First-principles data

Compound  Case  Functional  Remark  Result
one added water molecule (whole or as two hydroxyls) in amorphous InGaZnO4 of low density (5.24 g/cm³)  at a site beside a void where it rests at charge 0 as two hydroxyls, with O bonded to Zn at 2.11 Å, In at 2.19 Å, Zn at 2.23 Å, and O bonded to Zn at 1.95 Å, Zn at 1.95 Å, Fermi level at the conduction band minimum, against water vapour  r²SCAN  a learned potential made the glass; not checked against measurements, and a related check on crystals missed; without dispersion; one site in one model  formation energy in charge state 0 -1.15 eV
Ir(PF3)4 adsorbed on the Ir(111) surface  -  optB88-vdW//rev-vdW-DF2  the same calculation in rev-vdW-DF2 missed its lab check; some starts fell apart, so it may be short-lived  ΔE_form (ref. Ir(s), HF(g), PH3(g), H2(g)) -9.38 eV
interstitial-type H defect near the interface of a monoclinic HfO2(001) layer on non-crystalline SiO2  3.4 Å into the amorphous SiO2 from interface 2, bonded to 1 O at charge +1, bonded to 1 Si at charge -1, Fermi level at the VBM of monoclinic HfO2, against H2 molecules  r²SCAN  one site in one model; not checked against measurements  defect formation energy in charge state 0 2.38 eV; defect formation energy in charge state -1 4.22 eV
Cp adsorbed on Al/Ir-terminated IrAl(110)  -  optB88-vdW//rev-vdW-DF2  the same calculation in rev-vdW-DF2 missed its lab check  formation energy ΔEf with respect to gaseous CH4 and H2 4.82 eV
Ru(cyclo[C(CH2CH2)CHCHCHCH])(ads) on ruthenium (10-11)  -  optB88-vdW//rev-vdW-DF2  the same calculation in rev-vdW-DF2 missed its lab check  formation energy relative to Ru(s), CH4(g) and H2(g) 5.64 eV
O atom adsorbed on Mo(110) at a C precoverage of 8.9 nm⁻²  periodic surface cell of 1.12 square nanometres  optB88-vdW//rev-vdW-DF2  the same calculation in rev-vdW-DF2 missed its lab check on clean surfaces; the surface itself rearranges; the layer has a lower arrangement that the search missed; may include a further rebuilding of the surface  formation energy ΔEf with respect to gaseous H2O and H2 -2.23 eV; change in E_ads with respect to the pristine surface (positive = less strongly bound) -0.32 eV
SiClI2 adsorbed on Ni/Si-terminated NiSi(111)  -  RPBE//rev-vdW-DF2  the same calculation in rev-vdW-DF2 missed its lab check  energy of formation from HCl(g), SiH4(g), HI(g) and H2(g) -2.37 eV
ring-C6 adsorbed on Si-terminated tetragonal MoSi2(112)  ring-C6: a ring of bare carbon atoms  r2SCAN+rVV10//rev-vdW-DF2  the same calculation in rev-vdW-DF2 missed its lab check; a pose that displaces a surface atom is lower  formation energy ΔEf with respect to gaseous CH4 and H2 13.29 eV
H_i defect in amorphous In-Ga oxide, cation ratio In:Ga = 2:1  mean over 3 sites with 3 In around the site, Fermi level at the conduction band minimum, against ½H2  HSE  a learned potential made the glass; not checked against measurements  formation energy of the defect with charge -1 (non-hydride configurations excluded at charge -1) 1.71 eV
SiF2CH3 adsorption on Si-terminated MnP-type RhSi(011), axes ordered b < a < c  -  r2SCAN+rVV10//rev-vdW-DF2  the same calculation in rev-vdW-DF2 missed its lab check  energy of formation from CH4(g), SiH4(g), HF(g) and H2(g) -3.58 eV
SiI* on Si-terminated Mo5Si3(110)  -  rev-vdW-DF2  this method missed its lab check  formation energy (gas-phase references: SiH4, HI, H2) -1.58 eV
O_i defect in amorphous Ga-Zn oxide, cation ratio Ga:Zn = 2:1  site whose q = 0 relaxed structure is a peroxide, Ga–O distances 2.06 and 2.22 Å to one O and 1.95 and 2.08 Å to its partner, n-type limit with EF at the CBM, ½O2 reservoir  HSE  a learned potential made the glass; not checked against measurements, and a related check on crystals missed; a single hole may be bound too weakly; one site in one model  formation energy in charge state -1 0.03 eV
Pt(CO)(ads) on PtSi(011) (b < a < c setting) with outermost Si layer  -  r2SCAN+rVV10//rev-vdW-DF2  the same calculation in rev-vdW-DF2 missed its lab check  ΔE_form (ref. Pt(s), CH4(g), H2O(g), H2(g)) 1.29 eV
cyclo[CH(SiCl)CHCHCHCH]* on Si-terminated CoSi2(111)  -  optB88-vdW//rev-vdW-DF2  the same calculation in rev-vdW-DF2 missed its lab check  energy of formation from HCl(g), SiH4(g), CH4(g) and H2(g) 3.95 eV
O-site N in amorphous In-Zn mixed oxide ([In]:[Zn] = 1:3)  O site whose first shell was Zn (1.95, 1.98, 2.01 Å) and In (2.22 Å), electron chemical potential at the CBM, atomic chemical potentials set by ½N2 and ½O2  r²SCAN  a learned potential made the glass; not checked against measurements, and a related check on crystals missed; one site in one model  formation energy in charge state -1 3.85 eV
BC adsorbed on Al/Ni-terminated NiAl(110)  -  optB88-vdW//rev-vdW-DF2  the same calculation in rev-vdW-DF2 missed its lab check  formation energy (gas-phase references: BH3, CH4, H2) 1.69 eV
Al(CH3)2 on Al-terminated θ-CuAl2(001)  -  optB88-vdW//rev-vdW-DF2  the same calculation in rev-vdW-DF2 missed its lab check  formation energy relative to Al(s), CH4(g) and H2(g) 0.66 eV
an interstitial N2 molecule in amorphous In-Ga-Zn oxide (In:Ga:Zn = 2:2:1)  at a site beside a void where it rests at charge 0 as an N2 molecule, with N bonded to no metal, and N bonded to no metal, Fermi level at the conduction band minimum, against N2 gas  HSE  a learned potential made the glass; not checked against measurements; without dispersion; one site in one model  formation energy in charge state 0 1.41 eV
near-interface oxygen vacancy in a-ZrO2/a-Al2O3  mixed Al/Zr coordination (2 Al, 1 Zr), 0.9 Å inside a-Al2O3 from interface 1, EF at the top of the a-ZrO2 valence band, μ set by molecular O2  r²SCAN  one site in one model; includes a wider rearrangement of the stack; not converged with the cell's size; a lower structure may be missing; not checked against measurements  defect formation energy in charge state +2 -0.10 eV
adsorbed CN on Co/Si-terminated CoSi(100)  -  RPBE//rev-vdW-DF2  the same calculation in rev-vdW-DF2 missed its lab check  formation energy (gas-phase references: CH4, NH3, H2) 2.73 eV
F_i defect in amorphous In-Zn oxide, cation ratio In:Zn = 1:2  fluoride site in the -1 state, F bound to 2 In (2.19, 2.34 Å), EF at the CB edge, ref. ½F2  HISS  a learned potential made the glass; not checked against measurements; one site in one model  formation energy in charge state -1 -3.92 eV
RuF2 adsorbed on Al-terminated RuAl(100)  -  RPBE//rev-vdW-DF2  the same calculation in rev-vdW-DF2 missed its lab check  formation energy relative to Ru(s), HF(g) and H2(g) -1.22 eV
CCHCH2O adsorbed on the Co(0001) surface  -  r2SCAN+rVV10//rev-vdW-DF2  the same calculation in rev-vdW-DF2 missed its lab check  formation energy (gas-phase references: CH4, H2O, H2) 3.61 eV
surface-bound CH2NH2 on silicon-terminated tetragonal WSi2(112)  -  RPBE//rev-vdW-DF2  the same calculation in rev-vdW-DF2 missed its lab check  formation energy (gas-phase references: CH4, NH3, H2) 0.97 eV